DFT results

When hexagonal Sb<sub>2</sub>Te (P-3m1) is calculated with rVV10, the DOS within ~0.4 eV of E<sub>F</sub> is 0.167 states/eV per atom.
We ran r2SCAN on famatinite-type Cu<sub>3</sub>AsSe<sub>4</sub> (remark: doubtful: the average over energy may be far from the value at the Fermi level itself, and can even change the other way) and found that its DOS within ~0.4 eV of E<sub>F</sub> is 0.339 states/eV per atom.
We ran PBEsol on the neutral point defect V<sub>C</sub> (site 1 of 2) in monoclinic Y<sub>8</sub>C<sub>4</sub>Bi (C2/m) (26-atom simulation cell) and found that its DOS within ~0.4 eV of E<sub>F</sub> is 0.807 states/eV per atom.
We ran GFN1-xTB (tight binding) on the neutral point defect W<sub>Nb</sub> in triclinic NbWS<sub>4</sub> (P1) (36-atom simulation cell) and found that its DOS within ~0.4 eV of E<sub>F</sub> is 0.630 states/eV per atom.
When the point defect Sc<sub>Sr</sub> (4-fold site) in monoclinic ordered Sr<sub>4.5</sub>Ca<sub>0.5</sub>Si<sub>3</sub> (C2/m) (1 in every 18 substituted) is calculated with GAM, the DOS within ~0.4 eV of E<sub>F</sub> is 0.625 states/eV per atom.
We ran MS0 on the point defect Mg<sub>W</sub> (12-fold site) in A15 tungsten (1 in every 32 substituted) and found that its DOS within ~0.4 eV of E<sub>F</sub> is 0.469 states/eV per atom.
When the point defect I<sub>S</sub> (site 2 of 6) in trigonal NbW<sub>3</sub>S<sub>6</sub>Te<sub>2</sub> (P3m1) (1 in every 18 substituted) is calculated with HSE06+D3(BJ), the DOS within ~0.4 eV of E<sub>F</sub> is 0.132 states/eV per atom.
We ran r²SCAN+SOC on a neutral Mo vacancy in WMoGe2Si2 (Amm2) (36-atom cell) and found that its DOS within ~0.4 eV of E<sub>F</sub> is 0.149 states/eV per atom.